Simulation summary

| crystal | space group | theory | principal EFG component Vzz at the O site [×10²¹ V/m²] | EFG asymmetry (O) | O quadrupolar coupling constant CQ (absolute value) [MHz] | highest pure quadrupole resonance frequency of oxygen [MHz] | principal EFG component Vzz at the Cl site [×10²¹ V/m²] | EFG asymmetry (Cl) |
|---|---|---|---|---|---|---|---|---|
| HoOCl | P4/nmm | r2SCAN | 0.35 | 0.00 | 0.218 | 0.065 | -0.86 | 0.00 |